LDA predicts that rhombohedral ScAg₂NaCl₆ in R3, no. 146 has a calculated energy band gap of 2.50 eV.
r2SCAN gives rhombohedral Sn₂CoMn₃V₂ in R3m, no. 160 (remark: doubtful: the average over energy may be far from the value at the Fermi level itself, and can even change the other way) a N(E) within ~0.2 eV of E_F of 0.221 states/eV per atom.
r2SCAN gives tetragonal Cu₆CaGe₂ in P4/mmm, no. 123 a calculated energy band gap of 0.00 eV.
HSE06 gives monoclinic CuGe₂Bi₃ in Cc, no. 9 (at 1 gigapascals) a calculated energy band gap of 0.00 eV.
optB88-vdW gives trigonal TiS₂O₆ in P3̄m1, no. 164 a V/N of 13.5 Å^3/atom.
TASK predicts that trigonal SnHf₂S₅Se in P3m1, no. 156 has a m_e* of 0.54 m0.
GLLB-SC predicts that CaTiO3 in P4mm (remark: doubtful) has a directionally averaged hole effective mass (harmonic mean) of 1.665 m0.
SevenNet-0 (machine-learned potential) predicts that YAuGa in C2/m has a formation enthalpy of -0.81 eV per atom.
HSE06 gives hexagonal VTaNa₂S₄ in P6̄, no. 174 an absorption edge at α = 10 μm⁻¹ of 1.867 eV, a R at 589 nm of 38.00 %, an index of refraction at 589 nm of 3.924, an index of refraction at 193 nm of 2.357 and an imaginary part of the refractive index at 193 nm of 1.690.
PBEsol predicts that tetragonal Fe₄UC₄ in I4/m, no. 87 has a crystallographic density D_x of 9.633 g/cm^3, an average distance from each atom to its closest neighbor of 1.927 angstrom, a lattice parameter a of 7.608 angstrom, a c of 3.035 angstrom and an avg. NN distance at the Fe site (4 neighbors) of 1.887 angstrom.
SevenNet-l3i5 (machine-learned potential) gives GdScCu4 in Pmma a V/N of 17.0 Å^3/atom.
r2SCAN+SOC gives cubic CoAuMnGe in F4̄3m, no. 216 a N(E) within ~0.2 eV of E_F of 0.376 states/eV per atom, a max. atomic spin moment m_s of 3.997 μ_B and a highest atom-resolved orbital moment m_L in absolute value of 0.052 μ_B.